Calculated properties

According to strained cells' stresses (r2SCAN), Ga1 N3 Ra3 [Pnma] (temperature: 900, bands: hse06, carriers: electrons, doping: 19) has an input longitudinal modulus for the AMSET calculation of 50 GPa.
According to r2SCAN+rVV10, Li2 Sn1 Te4 Zn1 [I-4] has a formation energy per atom of -0.65 eV atom⁻¹.
At the PBEsol level, Cs2 H3 Rb1 [P-3m1] shows an incompressibility of 15 GPa.
According to r2SCAN+U, F1 O3 V2 [Pmma] (remark: the magnetic order is undecided) has a magnetic moment of 0.50 Bohr magnetons per atom.